Computed values

| Formula | Space group | Case | Functional | Remark | Result |
|---|---|---|---|---|---|
| ruthenium (Ru) | P6$_{3}$/mmc | [$\bar{1}$2$\bar{1}$0] step on the (10$\bar{1}$0) surface, unreconstructed, one layer high | RPBE on rescaled PBEsol geometries | the same calculation in r2SCAN+rVV10 missed its lab check | step formation energy per length (extrapolated to an isolated step from terraces 8.5 to 16.9 Å wide) 76.7 meV/Å |
| ruthenium aluminide (RuAl) | Pm$\bar{3}$m | [1$\bar{1}$0] step on the (110) surface, unreconstructed, one layer high | LDA on rescaled PBEsol geometries | the same calculation in r2SCAN+rVV10 missed its lab check; not converged with the slab's thickness or the k-mesh | step formation energy per length (extrapolated to an isolated step from terraces 6.0 to 14.9 Å wide) 25.7 meV/Å |
| titanium nitride (TiN) | Fm$\bar{3}$m | [010] step on the (100) surface, unreconstructed, one layer high | LDA on rescaled PBEsol geometries | the same calculation in r2SCAN+rVV10 missed its lab check | step formation energy per length (extrapolated to an isolated step from terraces 4.2 to 12.6 Å wide) 252.4 meV/Å |